Within HSE, an O atom (bonded to 2 Si at 1.65 to 1.66 Å with an angle of 139°; 2.6 Å from the defect's centre; 2.9 Å into the amorphous SiO2 from the Si/SiO2 interface at the channel's upper face) at an O vacancy (charge 0; 2.2 Å into the amorphous SiO2 from the Si/SiO2 interface at the channel's upper face) in a stack of (001) silicon with Hf0.5Zr0.5O2 over an interlayer of SiO2 (remark: one small model of the interface) is found to have a ground-state O partial charge from intrinsic atomic orbitals of -0.91 e.

Within HSE, an O atom (bonded to 2 Si at 1.61 to 1.63 Å with an angle of 147°; 2.6 Å into the amorphous SiO2 from the Si0.75Ge0.25/SiO2 interface at the channel's lower face) in a stack of HfO2/SiO2 bilayer on (001)-oriented Si0.75Ge0.25 epitaxially strained to the Si lattice (remark: one small model of the interface; the alloy is an ordered stand-in) is found to have a ground-state O partial charge from intrinsic atomic orbitals of -0.92 e.

An O atom (bonded to 2 Si at 1.64 to 1.65 Å with an angle of 141°; 0.4 Å into the Si from the interface) in a stack of SiO2-covered Si(001) (model #3) was studied in HSE (remark: one small model of the interface), where its ground-state O partial charge from intrinsic atomic orbitals equals -0.88 e.

Within HSE, an O atom (bonded to 1 Si at 1.65 Å, 1 Ga at 1.96 Å and 1 Zn at 2.03 Å; 0.5 Å into the amorphous InGaZnO4 from the interface) in a stack of amorphous InGaZnO4 capped with amorphous SiO2 (remark: one small model of the interface) is found to have a ground-state O partial charge from intrinsic atomic orbitals of -0.95 e.

An O atom (bonded to 2 Si at 1.60 Å with an angle of 161°; 6.9 Å into the amorphous HfSiO4 from the interface) in a stack of HfSiO4/Si(001) was studied in HSE (remark: one small model of the interface), where its ground-state O partial charge from intrinsic atomic orbitals equals -0.91 e.

An O atom (bonded to 1 Ga at 1.91 Å, 2 Zn at 2.02 to 2.27 Å and 1 In at 2.25 Å; 2.4 Å from the defect's centre; 5.1 Å into the amorphous InGaZnO4 from the interface) at an O vacancy (charge 0; 6.4 Å into the amorphous InGaZnO4 from the interface) in a stack of amorphous InGaZnO4 capped with amorphous Al2O3 was studied in HSE (remark: one small model of the interface), where its ground-state O partial charge from intrinsic atomic orbitals equals -1.01 e.

An O atom (bonded to 3 Si at 1.76 to 1.84 Å; 2.8 Å from the defect's centre; 2.9 Å into the amorphous SiO2 from the interface at the Ga face (0001) of GaN) at an O vacancy (charge +2; 4.4 Å into the amorphous SiO2 from the interface at the Ga face (0001) of GaN) in a stack of SiO2 on polar GaN surfaces was studied in HSE (remark: one small model of the interface; includes a wider rearrangement of the stack; atoms move off their sites; the defect has rebonded away from its first site), where its ground-state O partial charge from intrinsic atomic orbitals equals -0.83 e.

An O atom (bonded to 3 Al at 1.76 to 1.79 Å; 1.4 Å into the amorphous Al2O3 from the interface) in a stack of amorphous In3GaZn2O8 capped with amorphous Al2O3 was studied in HSE (remark: one small model of the interface), where its ground-state O partial charge from intrinsic atomic orbitals equals -0.91 e.

An O atom (bonded to 1 H at 0.96 Å and 2 Hf at 2.15 to 2.18 Å; 1.5 Å into the amorphous HfO2 from the interface) in a stack of a-HfO2/1L-WSe2 heterostructure was studied in HSE06 on HSE06+D3(BJ) geometries (remark: one small model of the interface), where its ground-state O partial charge from intrinsic atomic orbitals equals -0.78 e.

An O atom (bonded to 2 Si at 1.63 to 1.64 Å with an angle of 142°; 5.1 Å into the amorphous SiO2 from the interface) in a stack of m-HfO2(001) on a-SiO2 was studied in HSE (remark: one small model of the interface), where its ground-state O partial charge from intrinsic atomic orbitals equals -0.91 e.

An O atom (bonded to 1 W at 1.88 Å, 1 Ga at 1.94 Å and 1 Zn at 1.96 Å; bonded to the added W; 1.8 Å into the amorphous InGa3Zn2O8 from the interface) at W on Ga's site with added H (charge +4; 2.8 Å into the amorphous InGa3Zn2O8 from the interface) in a stack of amorphous Al2O3 on amorphous InGa3Zn2O8 was studied in HSE (remark: one small model of the interface; includes a wider rearrangement of the stack; a lower structure may be missing), where its ground-state O partial charge from intrinsic atomic orbitals equals -0.82 e.

Within HSE, an O atom (bonded to 2 Si at 1.63 to 1.67 Å with an angle of 127°; 3.2 Å from the defect's centre; 0.9 Å into the amorphous SiO2 from the interface) at a Si dangling bond (backed by two Si and one Ge) (charge 0; spin moment 1 μB; 0.9 Å into the Si0.75Ge0.25 from the interface) in a stack of SiO2/Si0.75Ge0.25(110) strained to Si (remark: one small model of the interface) is found to have a ground-state O partial charge from intrinsic atomic orbitals of -0.90 e.

An O atom (bonded to 3 Al at 1.68 to 1.98 Å; 2.6 Å from the defect's centre; 2.9 Å into the amorphous Al2O3 from the interface at the Ga face (0001) of GaN) at an O vacancy (charge +2; 4.8 Å into the amorphous Al2O3 from the interface at the Ga face (0001) of GaN) in a stack of Al2O3 on (0001) GaN was studied in HSE (remark: one small model of the interface; the glass has partly ordered; includes a wider rearrangement of the stack), where its ground-state O partial charge from intrinsic atomic orbitals equals -0.89 e.

Within HSE, an O atom (bonded to 3 Al at 1.76 to 2.08 Å; 4.8 Å from the defect's centre; 3.5 Å into the amorphous Al2O3 from the interface) at an O vacancy (charge 0; 5.4 Å into the amorphous Al2O3 from the interface) in a stack of a-Al2O3 on (-201)-oriented β-Ga2O3 (remark: one small model of the interface; the glass has partly ordered) is found to have a ground-state O partial charge from intrinsic atomic orbitals of -0.89 e.

An O atom (bonded to 2 Si at 1.71 to 1.73 Å and 1 Ga at 2.22 Å; 1.4 Å into the amorphous SiO2 from the interface at the metal face (0001) of Al0.25Ga0.75N) in a stack of SiO2 on polar Al0.25Ga0.75N surfaces was studied in HSE (remark: one small model of the interface), where its ground-state O partial charge from intrinsic atomic orbitals equals -0.83 e.

An O atom (bonded to 4 Zn at 1.97 to 1.98 Å; 5.6 Å into the ZnO from the interface) in a stack of amorphous Al2O3 film on ZnO(11-20) was studied in HSE (remark: one small model of the interface), where its ground-state O partial charge from intrinsic atomic orbitals equals -1.45 e.

An O atom (bonded to 1 Al at 1.82 Å and 2 Zr at 2.05 to 2.18 Å; 1.7 Å from the defect's centre; 1.3 Å into the amorphous ZrO2 from the interface) at an O vacancy (charge +1; spin moment 1 μB; 1.7 Å into the amorphous ZrO2 from the interface) in a stack of amorphous Al2O3 capped with amorphous ZrO2 was studied in HSE (remark: one small model of the interface; includes a wider rearrangement of the stack; the carrier is trapped on other atoms nearby), where its ground-state O partial charge from intrinsic atomic orbitals equals -0.83 e.

An O atom (bonded to 2 Si at 1.62 to 1.64 Å with an angle of 134°; 6.0 Å into the amorphous SiO2 from the interface at the C face (000-1) of 4H-SiC) in a stack of SiO2 (nitrided) on SiC (4H polytype, polar planes) was studied in HSE (remark: one small model of the interface), where its ground-state O partial charge from intrinsic atomic orbitals equals -0.92 e.

An O atom (bonded to 3 La at 2.29 to 2.63 Å; 2.4 Å into the amorphous La2O3 from the interface) in a stack of amorphous SiO2 capped with amorphous La2O3 was studied in HSE (remark: one small model of the interface), where its ground-state O partial charge from intrinsic atomic orbitals equals -0.80 e.

An O atom (bonded to 2 Al at 1.87 to 1.92 Å and 2 Hf at 2.17 to 2.21 Å; 0.4 Å into the orthorhombic HfO2 from the interface) in a stack of orthorhombic HfO2(100)/amorphous Al2O3 stack was studied in HSE (remark: one small model of the interface), where its ground-state O partial charge from intrinsic atomic orbitals equals -0.82 e.

An O atom (bonded to 3 Hf at 2.04 to 2.16 Å; 6.0 Å into the amorphous HfO2 from the interface) in a stack of amorphous In3GaZn2O8 capped with amorphous HfO2 was studied in HSE (remark: one small model of the interface), where its ground-state O partial charge from intrinsic atomic orbitals equals -0.77 e.

An O atom (bonded to 2 Hf at 2.07 to 2.15 Å and 1 Zr at 2.10 Å; 2.1 Å into the orthorhombic Hf0.5Zr0.5O2 from the interface) in a stack of orthorhombic Hf0.5Zr0.5O2(100)/amorphous Al2O3 stack was studied in HSE (remark: one small model of the interface; the alloy is an ordered stand-in), where its ground-state O partial charge from intrinsic atomic orbitals equals -0.79 e.

An O atom (bonded to 3 Ga at 1.86 to 2.02 Å and 1 Zn at 2.12 Å; 6.3 Å into the amorphous InGa3Zn2O8 from the interface) in a stack of amorphous InGa3Zn2O8 capped with amorphous HfO2 was studied in HSE (remark: one small model of the interface), where its ground-state O partial charge from intrinsic atomic orbitals equals -0.85 e.

Within HSE, an O atom (bonded to 1 Si at 1.77 Å and 2 Al at 1.89 to 1.92 Å; 1.7 Å from the defect's centre; 0.4 Å into the amorphous SiO2 from the interface) at an O vacancy (charge +2; 1.2 Å into the amorphous Al2O3 from the interface) in a stack of amorphous SiO2 capped with amorphous Al2O3 (remark: one small model of the interface; includes a wider rearrangement of the stack) is found to have a ground-state O partial charge from intrinsic atomic orbitals of -0.86 e.

Within HSE06 on HSE06+D3(BJ) geometries, an O atom (bonded to 3 Al at 1.74 to 1.87 Å; 6.4 Å into the amorphous Al2O3 from the interface) in a stack of a-Al2O3/1L-MoS2 heterostructure (remark: one small model of the interface) is found to have a ground-state O partial charge from intrinsic atomic orbitals of -0.90 e.

Within HSE06 on HSE06+D3(BJ) geometries, an O atom (bonded to 4 Hf at 2.06 to 2.44 Å; 4.2 Å from the defect's centre; 4.0 Å into the amorphous HfO2 from the interface) at an O vacancy (charge +2; 6.1 Å into the amorphous HfO2 from the interface) in a stack of a-HfO2/1L-MoS2 heterostructure (remark: one small model of the interface; includes a wider rearrangement of the stack) is found to have a ground-state O partial charge from intrinsic atomic orbitals of -0.75 e.

Within HSE, an O atom (bonded to 1 Hf at 2.05 Å and 2 In at 2.10 to 2.13 Å; at the interface) in a stack of In-terminated InAs(001)/HfO2 heterostructure (remark: one small model of the interface) is found to have a ground-state O partial charge from intrinsic atomic orbitals of -0.83 e.

Within HSE, an O atom (bonded to 3 Zr at 2.04 to 2.12 Å; 1.6 Å into the amorphous Hf0.5Zr0.5O2 from the interface) in a stack of amorphous SiO2 capped with amorphous Hf0.5Zr0.5O2 (remark: one small model of the interface) is found to have a ground-state O partial charge from intrinsic atomic orbitals of -0.78 e.